{"formula": "InGaZnO4 (amorphous, quench rate = 3 K/ps)", "case": "Zn atom (neighbours O at 1.93, 2.01 and 2.11 Å; H at 1.78 Å; nearest metal Ga at 2.79 Å; 1.66 Å from the defect) at an O vacancy holding one H (charge -1; as H on metal; the missing O was bonded to 2 In, 1 Ga and 1 Zn; nearest metals Zn at 1.7 Å, Ga at 1.7 Å, In at 2.0 Å, In at 2.3 Å and Zn at 3.2 Å)", "xc": "HSE06 on r2SCAN geometries", "remark": "such values missed their lab check; a learned potential made the glass; it may ionize in a larger cell; metals trap two of the electrons, and in HSE06 such forms are almost never as stable as charge +1", "quadrupole coupling C_Q of ⁶⁷Zn [MHz]": 16.5, "field-gradient asymmetry η": 0.67}